DFT results

borophosphosilicate glass (Si28B6P4O75, B:P:Si = 3:2:14), reaction Si-O + HBr → Si-Br + H-O of one molecule with one Si-O bond, at a typical Si–O–Si linkage of 150°, breaking bond 1.61 Å, target Si bonded to 4 O, leaving O to 2 Si by rev-vdW-DF2 on r²SCAN+rVV10 geometries (remark: not checked against measurements; the glass is a bond-switching model) → energy of the pre-reaction complex relative to the gas-phase molecule and the bare glass -0.28 eV